First-principles data

When electron attachment to an isolated ZrCl(OH) molecule with dissociation into neutral ZrCl and the OH⁻ anion is calculated with B2GP-PLYP-D3(BJ)//ωB97X-D3(BJ) (remark: not checked against measurements; a ground state's spin is unsure), the thermochemical reaction threshold ΔE(0 K) is 4.05 eV.

When an additional F atom in a-WN (in one cell, at the most stable site, with nearby atoms W 2.05, W 2.10, N 2.38 Å away, without zero-point energy) is calculated with r2SCAN (remark: not checked against measurements; a cell of the glass isn't fully settled; a learned potential made the glass), the lowest site solution energy per atom referenced to gaseous F₂ is -2.83 eV.

When the gas-phase reaction ZnH(OtBu) → ZnH + OtBu is calculated with a collision-limit estimate on CCSD(T)//PBE0-D3(BJ) (remark: not checked against measurements), the upper bound on log10(k∞/s⁻¹) at 200 °C is -26.2, the upper bound on log10(k∞/s⁻¹) at 300 °C is -18.5 and the upper bound on log10(k∞/s⁻¹) at 400 °C is -13.1.

We ran detailed balance with unit sticking on r2SCAN+rVV10//rev-vdW-DF2 on CpH adsorbed on Si-terminated tetragonal MoSi2(112) (remark: the same calculation in rev-vdW-DF2 missed its lab check on binding energies) and found that its base-10 logarithm of the desorption rate constant in s⁻¹ at 200 °C is -1.8, its base-10 logarithm of the desorption rate constant in s⁻¹ at 300 °C is 1.7 and its base-10 logarithm of the desorption rate constant in s⁻¹ at 400 °C is 4.1.

We ran r2SCAN+rVV10 on the reaction AlMe3 → AlMe2* + Me* (dissociative adsorption) on clean amorphous InGaZnO₄ surface (simulation cell of area 1.16 nm²) (remark: one patch of a glass that a learned potential made) and found that its zero-point energy correction to the adsorption energy before reaction is 0.08 eV and its zero-point correction to the reaction energy (from the separated reactants to the product) is 0.09 eV.

We ran transition-state theory on r2SCAN+rVV10 on the reaction Mo(C6H6)2 → C12H11Mo* + H* (by C-H scission) on pristine W(110) (1.13 nm² slab cell, gas phase at 10 Pa) (remark: this method missed its lab check on sticking probabilities; crowded by its periodic images) and found that its log10 of the rate constant of the reverse reaction in s⁻¹ at 250 °C is 1.0.

We ran LDA on AlN (wurtzite), Ga content 33.3% of cation sites (0 GPa, Al₃₂Ga₁₆N₄₈ quasirandom supercell, single configuration) (remark: the same calculation in r2SCAN+rVV10 missed its lab check) and found that its high-frequency dielectric constant perpendicular to the c axis is 4.81 and its high-frequency relative permittivity ε∞ along c is 5.00.

When an O dangling bond (backed by one Si) with added OH near the interface of SiO2 on Si(001) (4.0 Å into the amorphous SiO2 from interface 1) is calculated with r2SCAN (remark: one site in one model; the site was built around H, so may be tight; a lower structure may be missing; not checked against measurements), the binding energy (positive if bound) relative to a free OH radical (Fermi level at the VBM of Si) is 1.08 eV, the binding energy (positive if bound) relative to a free OH radical (Fermi level at mid-gap of Si) is 0.70 eV and the binding energy (positive if bound) relative to a free OH radical (Fermi level at the CBM of Si) is 0.32 eV.

When solid Ga(C4H10O)Cl3 (C4H10O has SMILES CCOCC) (molecular crystal, space group P21/c, 4 formula units per primitive cell, hypothetical packing copied from the Al analogue) is calculated with PBE0-D4//rev-vdW-DF2 (remark: the same calculation in rev-vdW-DF2 missed its lab check on differences between like compounds; melting and decomposition are ignored; this method overstates metal-organics' vapor pressures, on average over tenfold), the decadic logarithm of the saturation pressure p_sat in Pa at 25 °C is 0.6, the decadic logarithm of the saturation pressure p_sat in Pa at 75 °C is 2.7, the decadic logarithm of the saturation pressure p_sat in Pa at 125 °C is 4.3 and the sublimation point at 1 Torr is 333 K.

When the 180° wall between polar domains on the (11-20) plane of wurtzite Al₀.₇₅₀Yb₀.₂₅₀N (armchair domain wall, single random-alloy snapshot (240 sites)) is calculated with r2SCAN+rVV10, the a_single-domain is 3.263 Å and the c (single domain) is 5.107 Å.

When a vacancy of C next to a vacancy of C in 4H-SiC [P63mc] (on the hexagonal site of C and the quasi-cubic site of C, net spin 0 μB at charge +2 and 1 μB at charge +1) is calculated with HISS, the total mass-weighted distortion ΔQ (+2/+1) is 1.56 amu^½ Å and the maximum ionic displacement between the +2 and +1 charge states is 0.19 Å.

When an aluminum–hydrogen defect pair (Al_{Zr}–Hᵢ) in monoclinic ZrO₂ (q = -2) is calculated with r2SCAN, the net Bader charge of one oxygen atom located 2.6 Å from the centre of the defect is -1.35 e, the net Bader charge of one oxygen atom located 2.8 Å from the centre of the defect is -1.36 e, the net Bader charge of one oxygen atom located 2.9 Å from the centre of the defect is -1.39 e, the q_Bader(O) averaged over 2 atoms 3.0 Å from the defect center is -1.37 e, the net Bader charge of one oxygen atom located 3.6 Å from the centre of the defect is -1.29 e and the Bader charge on a single O atom at 3.8 Å from the defect centre, the lower of 2 distinct values there is -1.42 e.